Computed values

With transition-state theory on HSE06-D3(BJ)//r2SCAN+rVV10, we obtain for the reaction Si3H8(g) → Si2H5* + SiH3* (dissociative adsorption) at the two atoms of one dimer (bare Si and bare Si) on otherwise H-terminated Si(001)-(2×1) (2.36 nm² simulation cell) (remark: r2SCAN+rVV10 missed its lab check on barriers; a lower path may exist) a log10 of the rate constant of crossing the barrier in s⁻¹ (from the adsorbed state, 800 °C) of 9.9 and a log10 of the rate constant of crossing the barrier in s⁻¹ (from the adsorbed state, 1000 °C) of 10.4.
Calculations on the etch step (*O)3Si(SH) + HF(g) + H2O(g) → (*O)2SiF(SH) + *OH + H2O(g) (HF breaking the Si-O back bond, with H2O as the proton's relay) on hydroxylated (101) face of α-cristobalite (SiO$_{2}$) bearing 4.9 Q³ silanols per nm² (lateral cell size: 1.63 nm²) with transition-state theory on HSE06-D3(BJ)//r2SCAN+rVV10 with a CCSD(T) cluster correction (remark: r2SCAN+rVV10 missed its lab check on barriers; the products lie above the transition state) yield a log10 of the rate constant of crossing the barrier in s⁻¹ (from the adsorbed state, 25 °C) of -12.8, a log10 of the rate constant of crossing the barrier in s⁻¹ (from the adsorbed state, 250 °C) of -1.8 and a log10 of the rate constant of crossing the barrier in s⁻¹ (from the adsorbed state, 600 °C) of 4.2.
With transition-state theory on HSE06-D3(BJ)//r2SCAN+rVV10, we obtain for the reaction H* + H* → H2(g) (recombinative desorption) at neighbouring atoms of two dimers in one row (Si-H and Si-H) on H-covered Si(001)-2×1, with one Ge atom just under the site (2.36 nm² cell) (remark: r2SCAN+rVV10 missed its lab check on barriers) a log10 of the rate constant of crossing the barrier in s⁻¹ (400 °C) of -2.8, a log10 of the rate constant of crossing the barrier in s⁻¹ (600 °C) of 1.1, a log10 of the rate constant of crossing the barrier in s⁻¹ (800 °C) of 3.6 and a log10 of the rate constant of crossing the barrier in s⁻¹ (1000 °C) of 5.3.